First-principles data

We ran DFT (PBEsol) on BeCdZn₂Se₄ (Pmm2) and found that its computed E_gap is 1.33 eV.

We ran r2SCAN meta-GGA on BaHfN₂O₈ (C2/m) and found that its computed E_gap is 3.71 eV.

We ran r2SCAN meta-GGA on Ca₂WO₅ (C2) (remark: doubtful) and found that its direction-averaged hole mass m_h (harmonic mean) is 2.430 m_0.

When ScMnAsO (P4/nmm) is calculated with HSE06 hybrid DFT, the lowest optical-branch frequency at the BZ center (negative for an imaginary mode) is 19.37 cm⁻¹.

When ordered K₀.₅Na₀.₅PbBr₃ (R3) (uniaxial strain ∥ [11̄00]: +2.4%) is calculated with WC, the computed lowest direct band-gap energy E_dir is 2.735 eV.

We ran r2SCAN meta-GGA on ordered BaGa₂Te₀.₅Se₃.₅ (Pm) and found that its E_form is -1.24 eV atom⁻¹.

We ran rVV10 on ZrPtS3Te (P3m1) and found that its lowest optical-branch frequency at the BZ center (negative for an imaginary mode) is 23.93 cm⁻¹.

We ran r2SCAN+SOC on CaZrPt₂Al (I4̄m2) (remark: doubtful: it includes the strain energy of another functional's geometry) and found that its E_form is -1.01 eV atom⁻¹.